DFT results

[LDA] B₂CS (110) surface in I-42d, #122, 8.8 Å thin film: ionization potential = 5.27 eV
[LDA] KScSe₂ (10-10) surface in P-3m1, #164, 13.6 Å thin film: ionization potential = 5.08 eV
[HSE06] CrAlSe₃ in Cmc2₁, #36, isolated sheet, 1 layer thick: ionization potential = 6.29 eV
[HSE06] Ga5PAs3Sb in R3m, (11-20) surface, 6.1 Å film: ionization potential = 5.40 eV
[PBEsol] KScS2 in R-3m, (11-20) surface, 3.8 Å film: ionization potential = 5.39 eV
[PBEsol] Li₂O (lithia), (311) thin film, ~14 Å thick: ionization potential = 4.22 eV
[PBEsol] Rb₂CdFCl₃ (010) surface in Immm, #71, 12.9 Å thin film: ionization potential = 6.18 eV
[HSE06] Rb₃CoH₆ (110) surface in Fm-3m, #225, 6.0 Å thin film: ionization potential = 3.80 eV
[HSE06] TiNiGe, (110) thin film, thickness ≈ 8 Å, indices referred to the ordered cell: ionization potential = 4.26 eV
[vdW-DF3-opt1] BaSF (100) surface in C2/m, #12, 5.9 Å thin film: ionization potential = 3.60 eV
[LDA] Ba₂YO₃F (100) surface in P4/nmm, #129, 10.8 Å thin film: ionization potential = 3.82 eV
[PBEsol] Cs₂SnCl₃Br (100) surface in I4mm, #107, 8.2 Å thin film: ionization potential = 4.59 eV
[HSE06] BeHg3Te4 in I-42m, (100) surface, 15.7 Å film (remark: doubtful: the cells may differ in a second way, such as a distortion that only some of them made, so their differences needn't come from the stated change): ionization potential = 5.38 eV
[r²SCAN+D4] SbS₂, Se_{S} center (next to 1 Sb) in a sheet, 1 of 20 replaced: ionization potential = 4.98 eV
[r²SCAN+D3(BJ)] NaCuF₃ (sodium copper trifluoride) in Pnma, #62, (100) face, 5.6 Å thin film: ionization potential = 6.80 eV
[LDA] PtS2 in R-3m, sheet, 1 layer: ionization potential = 6.53 eV
[HISS+SOC] Cs2PdH2 in Pnnm, (001) surface, 13.6 Å film: ionization potential = 3.36 eV
[r²SCAN+D3(BJ)] YSc₂N₃ (100) surface in Cmcm, #63, 11.4 Å thin film: ionization potential = 3.52 eV
[r2SCAN] scheelite-type gadolinium vanadate (001) surface, 11.3 Å thin film: ionization potential = 7.43 eV
[PBEsol] PbF3 in Fm-3m, (001) surface, 9.0 Å film: ionization potential = 8.31 eV
[revTPSS] Rb₂PdSe₂ (100) surface in Immm, #71, 7.6 Å thin film: ionization potential = 2.77 eV
[HSE06] CsK2Cl3 in Immm, (010) surface, 9.8 Å film: ionization potential = 6.84 eV
[r2SCAN] GeAs₂ (germanium diarsenide), Ge_{As}⁰ center (site 4 of 4) in a sheet, 48-site supercell: ionization potential = 5.19 eV
[HSEsol] Mg₂HgZnTe₄ (11-20) surface in P3m1, #156, 11.2 Å thin film: ionization potential = 5.85 eV
[HSE06] BeCdHgTe3 in Cm, (010) surface, 10.9 Å film: ionization potential = 5.57 eV
[MS0] YBiO3 in R-3, (0001) surface, 9.8 Å film: ionization potential = 6.31 eV
[HSE06] Cd₂Hg₃S₂Te₃ (11-20) surface in R3m, #160, 4.4 Å thin film: ionization potential = 5.77 eV
[MS-PBEl] Mg₃Bi₂ (magnesium bismuthide) in R-3c, #167, (0001) face, 11.5 Å thin film: ionization potential = 5.06 eV
[PBEsol] zinc-blende beryllia (110) surface, 5.4 Å thin film: ionization potential = 7.25 eV
[r2SCAN] CoC₄N₂H₄Cl₂, N_{C}⁰ center in a sheet, 26-site supercell (remark: doubtful): ionization potential = 4.97 eV
[r²SCAN+D3(BJ)] RhTeBr, sheet: ionization potential = 5.66 eV
[PBEsol] SrZnCl₄ (001) surface in I4₁/a, #88, 10.7 Å thin film: ionization potential = 7.57 eV